DFT results

At the DFT-HSE06 level, the (101) facet of BiSr2F2 (space group I4/mmm) (d_slab = 11.6 Å) (remark: doubtful) shows an electronic density of states near the Fermi level (within about 0.2 eV) of 0.109 states/eV per atom. At the DFT-HSE06 level, the (100) facet of cerium(IV) silicate (space group I41/amd) (d_slab = 10.5 Å) shows an electron affinity χ of 5.02 eV. According to r²SCAN+SOC, the (001) surface of β-LiSn (space group I41/amd) (4.3 Å film) has an electronic density of states near the Fermi level (within about 0.2 eV) of 0.527 states/eV per atom. According to DFT-HSE06, the (11-20) surface of BiGaO3 (space group R-3) (10.3 Å film) has an E_surf of 0.54 J/m^2. At the optB88-vdW level, neutral antisite Mg on the Ga sublattice in Ga2Pd5Mg (space group I4/mmm) (calculated in a cell of 32 atoms) shows an electronic density of states near the Fermi level (within about 0.4 eV) of 0.278 states/eV per atom. At the DFT-r2SCAN level, a neutral Na vacancy (site 1 of 2) in YNa2KCl6 (space group R3) (calculated in a cell of 30 atoms) shows a net spin magnetization integrated over the cell of 1 μB and a maximum spin magnetic moment on a single atom of 0.220 μB. At the DFT-r2SCAN level, a thin film exposing the (110) face of AuLa2Ge (roughly 10 angstroms thick, using the ordered phase's crystallographic axes, outermost lanthanum atoms replaced by lutetium) shows a theoretical E_gap of 0.00 eV. According to DFT-PBEsol, Ba at the La position in RhLaP (space group I41md) (substitution level 1/10) has a substitutional energy of 1.52 eV. According to r²SCAN+D3(BJ)-ATM, calcite calcium carbonate has a theoretical largest energy gap near the Fermi level of 5.814 eV and a theoretical HOMO-LUMO gap of 5.814 eV. According to DFT-PBEsol, Ru3Pt5Al8 (space group Pm-3m) (remark: doubtful: two programs disagree under PBEsol) has an index of refraction at 589 nm of 2.667 and an index of refraction at 193 nm of 2.618. According to r²SCAN+SOC, a neutral Ga-on-Sn antisite in CuGaSnSe4 (space group I-4) (35-atom cell, from the pure elements) (remark: doubtful: it includes the strain energy of another functional's geometry) has a defect formation energy of -0.31 eV. At the r²SCAN+SOC level, Bi at the Ge position (4-fold site) in Rh4MgSr2Ge3 (space group C222) (substitution level 1/9) shows an electronic density of states near the Fermi level (within about 0.4 eV) of 0.420 states/eV per atom. According to DFT-r2SCAN, the (100) facet of Ag4SrGe2 (space group Cmmm) (d_slab = 4.4 Å) has an electronic density of states near the Fermi level (within about 0.2 eV) of 0.392 states/eV per atom. At the DFT-r2SCAN level, AlZnCu4 (space group C2/m) shows a cell length a of 8.310 Å, a b lattice parameter of 3.491 Å, a c of 5.331 Å, a D_calc of 7.850 g/cc, a mean nearest-neighbour distance of 2.551 Å and a β angle of the conventional unit cell of 108.6 °. According to DFT-PBEsol, AlRuTi4N2 (space group P-6m2) has a lowest Γ-point phonon frequency excluding acoustic modes (imaginary reported as negative) of 67.43 1/cm. According to SevenNet-l3i5 (machine-learned potential), the (100) facet of Be2SrPAs (space group I4mm) (d_slab = 7.4 Å) (remark: doubtful: the cells may differ in a second way, such as a distortion that only some of them made, so their differences needn't come from the stated change) has an E_surf of 0.51 J/m^2. According to DFT-HSE06, Ga2SiTe (space group I-42d) has a theoretical E_gap of 1.45 eV. According to DFT-r2SCAN, neutral antisite Ru on the Zr sublattice in Ga8RuZr2 (space group P4/mmm) (calculated in a cell of 44 atoms) has an electronic density of states near the Fermi level (within about 0.4 eV) of 0.380 states/eV per atom. At the optPBE-vdW level, Se at the Cu position in stannite CdCu2SiTe4 (space group I-42m) (substitution level 1/8) (remark: doubtful: it includes the strain energy of another functional's geometry) shows a substitutional energy of 1.60 eV. According to BEEF-vdW, the (110) facet of Mn2TaHf (space group P4/mmm) (d_slab = 8.7 Å) (remark: doubtful: it includes the strain energy of another functional's geometry) has an E_surf of 2.57 J/m^2. According to r²SCAN+SOC, the (100) surface of Ca2HfO4 (space group Pbam) (8.5 Å film) has an electron affinity χ of 3.13 eV. According to DFT-r2SCAN, AlKS2 (space group C2/c) has a hole eff. mass (directional harmonic avg.) of 2.366 m₀ and a median energy of optical excitations of 7.784 eV. At the r²SCAN+rVV10 level, MnTl2Cl2Br4 (space group I4/mmm) shows an electron band mass of 0.61 m₀. According to DFT-PBEsol, the (110) facet of Fe3Mn (space group P4/mmm) (d_slab = 5.9 Å) (remark: doubtful) has an E_surf of 2.79 J/m^2. According to r²SCAN+rVV10, Cl substituting for O in CsCoC4O4 (space group I-4) (1 in 16) has a net spin magnetization integrated over the cell of 1 μB and a maximum spin magnetic moment on a single atom of 0.392 μB. At the PET-OMat-S (machine-learned potential) level, the (001) surface of Ca2MnN3 (space group P-1) (5.8 Å film) shows an E_surf of 0.97 J/m^2. At the DFT-r2SCAN level, O substituting for F (site 1 of 2) in Ba2CdSe2F2 (space group P-4m2) (1 in 8) shows a substitutional energy of 3.61 eV. At the DFT-PBEsol level, AlGaMgSe2Te2 (space group P1) shows an orientationally averaged electronic relative permittivity εr,∞ of 7.420 and a n∞ (orientational average) of 2.724. According to DFT-r2SCAN, the (010) facet of SnPd3Ag2 (space group C2/m) (d_slab = 6.2 Å) has an electronic density of states near the Fermi level (within about 0.2 eV) of 0.438 states/eV per atom. At the SevenNet-l3i5 (machine-learned potential) level, the (101) facet of Al3CoRu2 (space group P4/mmm) (d_slab = 5.6 Å) shows an E_surf of 2.41 J/m^2. According to DFT-r2SCAN, AuPtCaSr (space group F-43m) has an electronic density of states near the Fermi level (within about 0.2 eV) of 0.467 states/eV per atom and an average Fermi velocity of 6.948 10⁵ m/s. According to optB86b-vdW, PtTeCl2 (space group P21/m) has a theoretical largest energy gap near the Fermi level of 1.328 eV and a theoretical HOMO-LUMO gap of 1.328 eV.